| formula | space group | case | method | electron work function [eV] |
|---|---|---|---|---|
| (011̄2)-oriented V₃Mo₃Sb₂ surface | R32, no. 155 | outermost layer Sb, subsurface VMo | DFT-r2SCAN | 4.42 |